* O2Si in #1, neutral oxygen vacancy (site 5 of 8), 24-atom cell, O-rich: DFT-PBE (remark: doubtful) defect formation enthalpy ΔH_f 5.55 eV
* MoS2Te2W in #156, neutral molybdenum antisite on the tungsten site (next to 6 Te), 36-atom cell, from the pure elements: optB88-vdW (remark: doubtful: it includes the strain energy of another functional's geometry) defect formation enthalpy ΔH_f -0.66 eV
* TiGeSi2O8 in Immm, neutral Si vacancy, 36-atom cell, from the pure elements: MACE-MPA-0 (machine-learned potential) defect formation enthalpy ΔH_f 13.15 eV
* C2HfZr in #123, neutral zirconium vacancy, 32-atom cell, from the pure elements: DFT-PBE defect formation enthalpy ΔH_f 8.88 eV
* Al2GaInN4 in #6, neutral nitrogen interstitial, 32-atom cell, from the pure elements: MACE-MPA-0 (machine-learned potential) defect formation enthalpy ΔH_f 2.53 eV
* InSi2TaO8 in I-4m2, neutral Si vacancy (site 2 of 2), 36-atom cell, from the pure elements: MACE-MPA-0 (machine-learned potential) defect formation enthalpy ΔH_f 13.46 eV
* GeSiSn2 in #160, neutral germanium vacancy, 28-atom cell, from the pure elements: DFT-PBEsol defect formation enthalpy ΔH_f 1.66 eV
* Ag2AlGaSe4 in I-4, neutral Al-on-Ag antisite (site 2 of 2), 40-atom cell, from the pure elements: RPBE (remark: doubtful: it includes the strain energy of another functional's geometry) defect formation enthalpy ΔH_f 1.41 eV
* PtSSe in #156, neutral fluorine in an interstitial position, 24-atom cell, from the pure elements: SevenNet-0+D3(BJ) (machine-learned potential) defect formation enthalpy ΔH_f -1.08 eV
* NbW2 in #139, neutral tungsten antisite on the niobium site, 27-atom cell, W-rich: vdW-DF2 (remark: doubtful: it includes the strain energy of another functional's geometry) defect formation enthalpy ΔH_f -0.14 eV
* Ba2BiTaO6 in R-3, neutral Ta vacancy, 40-atom cell, from the pure elements: SevenNet-l3i5 (machine-learned potential) defect formation enthalpy ΔH_f 11.29 eV
* AlGaPSb in #160, neutral gallium vacancy, under -2.25% of biaxial strain in the (0001) plane (on the ordered crystal's own axes), 28-atom cell, from the pure elements: DFT-r2SCAN defect formation enthalpy ΔH_f 2.70 eV